Calculated properties

## Ni3Sn (space group P6_3/mmc, #194)
WC results
average DOS within approximately ±0.4 eV of the Fermi level: 0.823 states/eV per atom

## ZrNi6Si4 (space group P-6m2, #187)
r²SCAN+rVV10 results
average DOS within approximately ±0.4 eV of the Fermi level: 0.476 states/eV per atom